{"formula": "[Co(OH)2(H2O)4]⁰(aq)", "case": "octahedral quartet, three unpaired electrons", "xc": "ωB97M-V/SMD//B3LYP-D4 with 12 explicit outer waters", "mean total outer-water charge ⟨Q_IAO⟩ [e]": -0.15}
{"formula": "aqueous C6H21N4³⁺", "case": "singlet, protonated at amine N ×3; ligand, in any protonation state: triethylenetetramine", "xc": "ωB97M-V/SMD//B3LYP-D4 with 12 explicit outer waters", "mean total outer-water charge ⟨Q_IAO⟩ [e]": 0.41}